orthorhombic WMo (Cmmm, No. 65), (100)-plane biaxial strain: +2.4% by DFT-PBEsol (remark: without LO-TO splitting) -> ω_max(Γ) 223 cm^-1
β-trilithium nitride, (101̄0)-plane biaxial strain: +1.5% by DFT (LDA) (remark: without LO-TO splitting) -> ω_max(Γ) 625 cm^-1
tetragonal LaFeTi₂O₆ (I4̄2m, No. 121) by MACE-MPA-0 (machine-learned potential) (remark: without LO-TO splitting) -> ω_max(Γ) 635 cm^-1
tetragonal Zn₂TeSe (P4̄m2, No. 115), (100)-plane biaxial strain: -0.5% by DFT-PBE (remark: without LO-TO splitting) -> ω_max(Γ) 184 cm^-1